compound	symmetry	case	functional	remark	result
rhombohedral Ru2PtAg	No. 160	-	DFT-PBEsol	without LO-TO splitting	highest phonon wavenumber at q = 0 (without LO–TO splitting) 278 cm-1
trigonal Zr2Ni4InGa	No. 164	(10-10) surface, 3.6-Å-thick slab	DFT-PBEsol	-	average DOS within approximately ±0.2 eV of the Fermi level 1.055 states/eV per atom
LiZrSe2	P-3m1	(11-20) surface, 11.0 Å film	DFT (LDA)	-	average DOS within approximately ±0.2 eV of the Fermi level 0.493 states/eV per atom
monoclinic Zr3C2O	No. 12	(0 1 0) surface, 9.8-Å-thick slab	DFT-r2SCAN	-	average DOS within approximately ±0.2 eV of the Fermi level 0.382 states/eV per atom
trigonal Li2BaSrBi2	No. 164	(11-20) surface, 7.4-Å-thick slab	DFT-r2SCAN	-	theoretical band gap 0.8 eV
monoclinic Sr5Ca2	No. 12	-	DFT-PBEsol	-	average DOS within approximately ±0.4 eV of the Fermi level 1.328 states/eV per atom
tetragonal Mo2VO6	No. 136	(0 0 1) surface, 8.3-Å-thick slab	DFT-r2SCAN	doubtful: the cell's symmetry or starting geometry may have kept it from a lower structure	vacuum work function 4.4 eV
tetragonal Cs2MgCl4	No. 139	(1 0 0) surface, 10.1-Å-thick slab	DFT (LDA)	-	E_vac − E_VBM 5.6 eV